Calculated properties

formula, symmetry, case, observed, method, remark, result
Hf₃Sb, P6₃/mmc, -, "Hf3Sb (Fe3P type, I-4): density 12.37 g/cm³ (X-ray density, X-ray powder diffraction)", DFT-PBE, -, a-axis length 6.227 Å; c-axis length 5.153 Å; ρ_calc 12.61 g/cc; nearest-neighbor distance averaged over all atoms 3.090 Å; shortest interatomic distance 3.082 Å
ordered AlSe₀.₅S₀.₅, P6̄m2, "Zn incorporated on the Al sublattice (ZnAl) (next to 1 Al and 3 S), 1 in 16", -, DFT (LDA), doubtful, calculated widest gap in the density of states around E_F 0.886 eV
Si₂CGe (112̄0) surface, P3m1, 3.5 Å film, -, DFT-PBEsol, doubtful: it includes the strain energy of another functional's geometry, surface energy 0.47 J m⁻²
Cs₂PtC₂, P3̄m1, "neutral missing C atom (VC), 30-atom cell, from the pure elements", -, PET-OMat-S (machine-learned potential), -, formation enthalpy 4.20 eV
MnCuCdAl (110) surface, P4mm, 8.0 Å film, -, DFT (LDA), -, workfunction 4.55 eV
RbNbO₃, P4mm, "neutral missing Rb atom (VRb), 30-atom cell, from the pure elements", -, DFT-PBE, -, formation enthalpy 3.61 eV
YSc₂GaN₄, R3m, "neutral missing Y atom (VY), 32-atom cell, from the pure elements", -, DFT-PBE, -, formation enthalpy 7.45 eV
TaMoS4, P-6m2, "Nb substituting for Mo, 1 in 4", -, PBE+D3(BJ), -, energy of substitution -0.60 eV
Al₂CTe, -, "slab cut parallel to the (112̄0) plane, about 7 Å thick (on the ordered crystal's own axes), with Se for the outermost Te", -, DFT-HSE06, -, calculated energy band gap 1.65 eV
GeSi₅, P3̄m1, "As incorporated on the Ge sublattice (AsGe), 1 in 8", -, MACE-MPA-0 (machine-learned potential), -, energy of substitution 0.08 eV
bcc Li (110) surface, -, 9.7 Å film, -, PBE+D3(BJ), -, surface energy 0.69 J m⁻²
TiV3O8, P2/m, "Sc substituting for V (site 2 of 2), 8.33% Sc", -, DFT-PBEsol, -, a-axis length 4.560 Å; lattice parameter b 2.865 Å; c-axis length 9.136 Å; avg. dopant–NN distance (6 neighbors) 2.064 Å; atomic volume change ΔΩ/Ω_0 1.335 %
W2Ta2S3Se5, P3m1, -, -, rVV10, -, volume 21.1 Å^3/atom
CaTe2, Pa-3, -, -, DFT-r2SCAN, -, electron effective mass 1.18 mₑ
MgP₂SnS₆, C2, "2D sheet, 2 layers", -, HSE06@PBE, -, calculated energy band gap 2.44 eV
ordered Ga₀.₅Al₀.₅Sb, P3m1, -, -, r2SCAN+rVV10, -, calculated energy band gap 0.35 eV